Simulation summary

## entrance-channel complex for gas-phase formation of Mo(SiH$_2$Cl)Cl$_3$ from MoCl$_4$ and SiH$_2$ by insertion, triplet
PW6B95-D3(BJ)//ωB97X-D3(BJ) results
remark: not checked against measurements
298 K enthalpy referenced to the isolated reactants: -110.2 kJ/mol

## the reactant complex of the gas-phase reaction Al(CH3CH(CH3)O)(CH3)2 + Si(NH2)(OSiH3)3 → Al(NHSi(OSiH3)3)(CH3CH(CH3)O)(CH3) + CH4, singlet; second reactant: a molecular model of an amino group on oxide; surface modeled: silicon oxynitride
PW6B95-D3(BJ)//ωB97X-D3(BJ) results
remark: not checked against measurements
298 K enthalpy referenced to the isolated reactants: -118.9 kJ/mol

## pre-reaction complex of the gas-phase protolysis NbF$_5$ + HCOOH → Nb(HCOO)F$_4$ + HF, singlet
r²SCAN-D4//ωB97X-D3(BJ) results
remark: not checked against measurements
298 K enthalpy referenced to the isolated reactants: -97.4 kJ/mol

## pre-reactive complex for gas-phase ligand exchange between HfCl$_4$ and Zn(C$_2$H$_5$)$_2$ to form Hf(C$_2$H$_5$)Cl$_3$ and Zn(C$_2$H$_5$)Cl, singlet
PBE0-D3(BJ)//ωB97X-D3(BJ) results
remark: not checked against measurements
298 K enthalpy referenced to the isolated reactants: -26.6 kJ/mol

## intermediate in the gas-phase exchange of ligands between Ti(CH$_3$)Cl$_3$ and Al(CH$_3$)$_3$ to give Ti(CH$_3$)$_2$Cl$_2$ and Al(CH$_3$)$_2$Cl, singlet, with both the old and the new bonds
ωB97M-V//ωB97X-D3(BJ) results
remark: not checked against measurements
298 K enthalpy referenced to the isolated reactants: -26.5 kJ/mol

## intermediate in the gas-phase exchange of ligands between CoCl$_2$ and BH$_3$ to give CoHCl and BH$_2$Cl, quartet, with both the old and the new bonds
ωB97M-V//ωB97X-D3(BJ) results
remark: not checked against measurements
298 K enthalpy referenced to the isolated reactants: -107.5 kJ/mol

## pre-reaction complex of the gas-phase protolysis HfCl$_4$ + N$_2$H$_4$ → Hf(NH$_2$NH)Cl$_3$ + HCl, singlet
ωB97M-V//ωB97X-D3(BJ) results
remark: not checked against measurements
298 K enthalpy referenced to the isolated reactants: -114.0 kJ/mol

## product complex of the gas-phase ligand exchange Ir(acac)(cod) + AlH3 → IrH(cod) + AlH2(acac), singlet; acac: acetylacetonate, cod: 1,5-cyclooctadiene
PW6B95-D3(BJ)//ωB97X-D3(BJ) results
remark: not checked against measurements
298 K enthalpy referenced to the isolated reactants: -296.0 kJ/mol

## the product complex of the gas-phase ligand exchange RhCl3 + AlH3 → RhHCl2 + AlH2Cl, singlet
PBE0-D3(BJ)//ωB97X-D3(BJ) results
remark: not checked against measurements; a ground state's spin is unsure
298 K enthalpy referenced to the isolated reactants: -463.1 kJ/mol

## reactant complex of the gas-phase ligand exchange Mo(CH2CHCH2)Cp(CO)2 + AlH3 → MoHCp(CO)2 + AlH2(CH2CHCH2), singlet
ωB97M-V//ωB97X-D3(BJ) results
remark: not checked against measurements
298 K enthalpy referenced to the isolated reactants: -54.6 kJ/mol

## reactant complex of the gas-phase protolysis Co(tmeda)Cl2 + CH3OH → Co(tmeda)(CH3O)Cl + HCl, quartet; tmeda: tetramethylethylenediamine
ωB97M-V//ωB97X-D3(BJ) results
remark: not checked against measurements
298 K enthalpy referenced to the isolated reactants: -50.7 kJ/mol

## product complex of the gas-phase ligand exchange Co(acac)2 + AlH3 → CoH(acac) + AlH2(acac), quartet; acac: acetylacetonate
PW6B95-D3(BJ)//ωB97X-D3(BJ) results
remark: not checked against measurements
298 K enthalpy referenced to the isolated reactants: -157.1 kJ/mol

## encounter complex in the gas-phase silyl-transfer reaction between RhCl(CO)$_2$ and SiHCl$_3$ yielding Rh(SiCl$_3$)(CO)$_2$ and HCl, singlet
PBE0-D3(BJ)//ωB97X-D3(BJ) results
remark: not checked against measurements
298 K enthalpy referenced to the isolated reactants: -59.1 kJ/mol

## product complex of the gas-phase protolysis MoF6 + (CH3)2NNH2 → Mo(CH3N(CH3)NH)F5 + HF, singlet
PBE0-D3(BJ)//ωB97X-D3(BJ) results
remark: not checked against measurements
298 K enthalpy referenced to the isolated reactants: -95.0 kJ/mol

## pre-reaction complex of the gas-phase reaction MoF$_6$ + Si(NH$_2$)(OSiH$_3$)$_3$ → Mo(NH$_2$)F$_5$ + SiF(OSiH$_3$)$_3$, singlet; second reactant: a molecular model of an amino group on oxide; surface modeled: silicon oxynitride
ωB97M-V//ωB97X-D3(BJ) results
remark: not checked against measurements
298 K enthalpy referenced to the isolated reactants: -47.2 kJ/mol

## reactant complex of the gas-phase oxygen transfer Ru(dmbd)(CO)2 + N2O → RuO(dmbd)(CO)2 + N2, singlet; dmbd: 2,3-dimethylbutadiene
PBE0-D3(BJ)//ωB97X-D3(BJ) results
remark: not checked against measurements
298 K enthalpy referenced to the isolated reactants: -60.9 kJ/mol